First-principles data

Formula	Space group	System	Theory	Remark	Surface energy γ [J/m²]
orthorhombic NiGe(100) surface	Pnma, No. 62	10.6-Å-thick slab	PBEsol	-	2.0
CoAgCu(010) surface	P21/m, No. 11	4.0-Å-thick slab	MACE-MPA-0 (machine-learned potential)	-	1.3
BaNa9(11-20) surface	P-6m2, No. 187	5.8-Å-thick slab	PET-OMat-S (machine-learned potential)	-	0.2
InSb-I(110) surface	-	14.1-Å-thick slab	PBE	-	0.4
PtGa4(110) surface	Ccce, No. 68	10.1-Å-thick slab	r²SCAN	doubtful: it includes the strain energy of another functional's geometry	0.8
2H-AgCoO2	P63/mmc	(11-20) surface, 7.2 Å film	PBE	-	1.3
Sr2N(11-20) surface	R-3m, No. 166	3.8-Å-thick slab	MACE-MPA-0 (machine-learned potential)	-	0.3
Nb3CN2(11-20) surface	P-6m2, No. 187	9.0-Å-thick slab	PBE	-	2.7